Simulation summary

DFT (PBEsol) gives Hf₂ZrTiO₈ (Pm) (ε = +3% along [001], all other strain components zero) a conduction-band effective mass of 1.38 m₀.